DFT results

[r²SCAN-L] Mo3RuN4 (space group P-3m1, No. 164): density of states within about 0.2 eV of the Fermi energy = 0.674 states/eV per atom
[DFT-r2SCAN] W2ZrTiN4 (space group P3m1, No. 156): density of states within about 0.2 eV of the Fermi energy = 0.463 states/eV per atom
[DFT (LDA)] WPtNi2 (space group I-4m2, No. 119): density of states within about 0.2 eV of the Fermi energy = 0.673 states/eV per atom, mean carrier speed at the Fermi energy = 3.103 10⁵ m/s
[DFT-HSE06] Ni2AuAl (space group P4/mmm): density of states within about 0.2 eV of the Fermi energy = 0.154 states/eV per atom, mean carrier speed at the Fermi energy = 5.154 10⁵ m/s, VRH shear modulus G = 89.07 GPa, aggregate Young's modulus Y (VRH) = 230.0 GPa, C11 = 273.2 GPa, C12 = 120.0 GPa
[DFT (LDA)] MgYAu2Cd2 (space group P-3m1, No. 164): density of states within about 0.2 eV of the Fermi energy = 0.482 states/eV per atom
[DFT-HSE06] SrAlGa4 (space group P6/mmm), on the lattice of SrMgGa4: density of states within about 0.2 eV of the Fermi energy = 0.342 states/eV per atom
[MS0] Mo3Al2 (space group P4/mbm, No. 127): density of states within about 0.2 eV of the Fermi energy = 0.753 states/eV per atom
[vdW-DF] La2Cu2GeGa (space group P-6m2, No. 187): density of states within about 0.2 eV of the Fermi energy = 0.802 states/eV per atom
[DFT-r2SCAN] iron(II) telluride (space group Fm-3m, No. 225) (remark: not the ground state; doubtful: the run may have ended in a false, metastable or unconverged electronic or spin state): density of states within about 0.2 eV of the Fermi energy = 2.315 states/eV per atom, mean carrier speed at the Fermi energy = 1.698 10⁵ m/s, spin polarisation in the vicinity of the Fermi level = -80.08 %
[optB88-vdW] Rh2Al3 (space group I4/mmm, No. 139): density of states within about 0.2 eV of the Fermi energy = 0.550 states/eV per atom
[SCAN] LaCo5Al2 (space group I4/mmm, No. 139): density of states within about 0.2 eV of the Fermi energy = 0.748 states/eV per atom, spin polarisation in the vicinity of the Fermi level = -49.57 %, highest spin moment of any atom = 1.745 μB
[DFT-r2SCAN] Co3CuAl2 (space group P4mm, No. 99): density of states within about 0.2 eV of the Fermi energy = 0.679 states/eV per atom, spin polarisation in the vicinity of the Fermi level = -46.09 %, highest spin moment of any atom = 1.732 μB
[LDA (VWN)] C49 hafnium disilicide (space group Cmcm, No. 63), external pressure of 4 GPa: density of states within about 0.2 eV of the Fermi energy = 0.233 states/eV per atom
[sX-LDA] CuY2ScN (space group P4/mmm, No. 123): density of states within about 0.2 eV of the Fermi energy = 0.532 states/eV per atom
[DFT-HSE06] Sc3ZrAs2 (space group P-4m2, No. 115): density of states within about 0.2 eV of the Fermi energy = 0.520 states/eV per atom
[DFT (LDA)] HfSnSe2Te2 (space group P3m1, No. 156): density of states within about 0.2 eV of the Fermi energy = 0.276 states/eV per atom